Calculated properties

With RPBE, we obtain for a single W adatom on Mo(110) with Cr in a quarter of its top layer (remark: not checked against measurements; the added element's arrangement is assumed) a hopping diffusion barrier E$_{hop}$ along the lowest-barrier direction of 1.106 eV and an E$_{a}$ for exchange with a surface atom of 1.872 eV.